Ca<sub>3</sub>AgIn<sub>3</sub>Si<sub>2</sub> in P-62m, No. 189; DFT-r2SCAN; electrons per atom (filled shells, Ag 4d): 9.7; band centre from the Fermi level (filled shells, Ag 4d): -5.40 eV; electrons per atom (filled shells, In 5s): 1.3; band centre from the Fermi level (filled shells, In 5s): -5.89 eV; electrons per atom (filled shells, In 5p): 2.5; band centre from the Fermi level (filled shells, In 5p): -3.02 eV
Mg<sub>5</sub>ZnGa<sub>6</sub> in Immm, No. 71; DFT-r2SCAN; electrons per atom (filled shells, Zn 3d): 10; band centre from the Fermi level (filled shells, Zn 3d): -7.71 eV; electrons per atom (filled shells, Ga 4s): 1.5; band centre from the Fermi level (filled shells, Ga 4s): -6.04 eV; electrons per atom (filled shells, Ga 4p): 2.7; band centre from the Fermi level (filled shells, Ga 4p): -3.30 eV
Pd<sub>8</sub>InSe<sub>2</sub> in Cm, No. 8; DFT-r2SCAN; electrons per atom (filled shells, Se 4p): 4.1; band centre from the Fermi level (filled shells, Se 4p): -5.58 eV
Mg<sub>2</sub>FeRuP<sub>2</sub> in Ibam, No. 72; DFT-r2SCAN; electrons per atom (filled shells, Fe 3d): 7.1; band centre from the Fermi level (filled shells, Fe 3d): -2.39 eV; electrons per atom (filled shells, Ru 4d): 7.6; band centre from the Fermi level (filled shells, Ru 4d): -3.16 eV; electrons per atom (filled shells, P 3p): 4.1; band centre from the Fermi level (filled shells, P 3p): -5.01 eV
GdRu<sub>4</sub>Sn<sub>6</sub> in I-42m, No. 121; DFT-r2SCAN; electrons per atom (filled shells, Gd 5d): 2.0; band centre from the Fermi level (filled shells, Gd 5d): -2.27 eV; electrons per atom (filled shells, Gd 4f): 7.1; band centre from the Fermi level (filled shells, Gd 4f): -5.43 eV; electrons per atom (filled shells, Ru 4d): 7.6; band centre from the Fermi level (filled shells, Ru 4d): -1.89 eV
CeBr<sub>2</sub>Cl<sub>2</sub> in P2/c, No. 13; r²SCAN+rVV10; electrons per atom (filled shells, Ce 5d): 2.0; electrons per atom (filled shells, Ce 4f): 1.0; band centre from the valence band top (filled shells, Ce 4f): -0.91 eV; electrons per atom (filled shells, Br 4p): 5.2; band centre from the valence band top (filled shells, Br 4p): -0.78 eV; electrons per atom (filled shells, Cl 3p): 5.3
Cs<sub>4</sub>AgAuF in P2<sub>1</sub>/m, No. 11; DFT-r2SCAN; electrons per atom (filled shells, Cs 5p): 6.0; band centre from the Fermi level (filled shells, Cs 5p): -10.78 eV; electrons per atom (filled shells, Ag 4d): 10; band centre from the Fermi level (filled shells, Ag 4d): -4.64 eV; electrons per atom (filled shells, Au 5d): 10; band centre from the Fermi level (filled shells, Au 5d): -4.22 eV
Ca2Ni4Ga3Ge in P-4m2; DFT-r2SCAN; electrons per atom (filled shells, Ni 3d): 8.9; band centre from the Fermi level (filled shells, Ni 3d): -1.97 eV; electrons per atom (filled shells, Ga 4s): 1.4; band centre from the Fermi level (filled shells, Ga 4s): -6.68 eV; electrons per atom (filled shells, Ga 4p): 2.6; band centre from the Fermi level (filled shells, Ga 4p): -2.83 eV